formula  space group  system  theory  remark  result
(112) O12 Sr4 Ta3 V1 surface  C2/m, #12  -  DFT (r2SCAN)  -  surface energy γ 1.21 J m-2
PtVB5P6O26  P2  (171) surface  DFT (r2SCAN)  may be polar  surface energy γ 1.01 J m-2
B3 Ir2  P63/mmc, #194  -  DFT (r2SCAN)  -  crystallographic density Dx 13.63 g/cc; formation energy ΔEcp relative to the most competing phases 64 meV/atom; cohesive energy of the solid 6.71 eV/atom; DOS at EF 0.21 per eV per atom
(210) Ir1 P1 Rh1 surface  F-43m, #216  -  DFT (r2SCAN)  -  electron work function 5.05 eV